We ran r²SCAN+rVV10 on the reaction In-O + NH3 → In-NH2 + H-O of one molecule with one In-O bond in amorphous In2O3 (at one 2.16 Å bond picked as typical, with the attacked In bonded to 6 O, and the leaving O to 4 In at angles of 100°, 110° and 127° to the bond) (remark: a learned potential made the glass; other bonds change too) and found that its zero-point correction to the energy of the molecule beside the bond before it reacts (relative to the free gas and the empty glass) is 0.17 eV, its zero-point correction to the transition-state energy (relative to the free gas and the empty glass) is 0.02 eV and its zero-point correction to the reaction energy (from the free gas and the empty glass) is 0.14 eV.
When the gas-phase ligand-exchange reaction WO(CH$_{3}$)Cl$_{3}$ + Al(CH$_{3}$)$_{3}$ → WO(CH$_{3}$)$_{2}$Cl$_{2}$ + Al(CH$_{3}$)$_{2}$Cl is calculated with PW6B95-D3(BJ) on a saddle from the learned potential OrbMol-v2 (remark: not checked against measurements; DFT didn't confirm this saddle), the transition-state electronic energy relative to the separated reactants (singlet path, step 1 of 2) is -39.4 kJ/mol.
We ran RPBE//rev-vdW-DF2 on the reaction Cu(P(CH3)3)(acac)* → Cu(CH3C(O)CHC(CH2)O)(P(CH3)3)* + H* on Al-terminated θ-CuAl2(001) precovered with 1.6 acac per nm² (1.83 nm² cell, acac: acetylacetonate) (remark: the surface itself rearranges) and found that its energy of the transition state less that on the clean surface, both relative to the gas is 0.72 eV.
When the In-In pair (In$_{Sn}$–In$_{Sn}$) in rutile stannic oxide [P4$_{2}$/mnm] (charge +1, spin 3/2, about C1 symmetry, nucleus: In with 6 O at 2.06 to 2.29 Å, part of the defect, 2.22 Å from the atom with the most spin) is calculated with HSE06 hybrid DFT (remark: a lower, rearranged state exists; a state with opposed spins is lower; the ground state is unsure; the isotropic part lacks core polarization), the isotropic ¹¹⁵In hyperfine coupling a is -39.7 MHz and the axial ¹¹⁵In hyperfine coupling b (A∥ = a + 2b) is -0.62 MHz.
When the clean GaN(10$\bar{1}$0) surface with an adsorbed W_4 cluster (lowest-energy isomer identified, without surface reaction) is calculated with HSE06+D3(BJ)//r²SCAN+rVV10 (remark: the same calculation in r2SCAN+rVV10 missed its lab check; the intact adatom is only metastable; rests on an intact structure that is metastable against reacting with the surface; the flat form isn't level), the binding energy per atom against isolated adatoms (positive if bound) is 1.35 eV.
When gaseous VI (name: vanadium monoiodide) is calculated with binary-encounter-Bethe (BEB) theory on G0W0 levels//ωB97X-D3(BJ) (remark: not checked against measurements), the peak total electron-impact ionization cross section is 10.8 Å² and the electron energy at the peak of the ionization cross section is 58 eV.
When an O atom (in C5MoO5; bonded to C; one of 2 alike) of the adsorbed product of the step Mo(CO)6 → Mo(CO)5* + CO* on bare (110)-oriented tantalum surface (adsorbed at an areal density of 0.81/nm²) is calculated with RPBE ΔSCF on r²SCAN+rVV10 geometries (remark: not checked against measurements; the product may have lower forms; a charge-transfer final state, so the main line may lie higher), the core-level O 1s binding-energy shift (relative to O bonded to C in gaseous hexacarbonylmolybdenum, after adding the adsorbate-free surface's work function) is -2.65 eV.
When Rh(C$_{2}$H$_{4}$)$_{2}$(2,4-pentanedionate) adsorbed on Rh(211) with a precoverage of 5.6 Al per nm² (1.78 nm² cell, acac: acetylacetonate) is calculated with optB88-vdW//rev-vdW-DF2 (remark: the same calculation in rev-vdW-DF2 missed its lab check on clean surfaces; it may split as it lands), the adsorption energy (negative if bound) is -2.90 eV.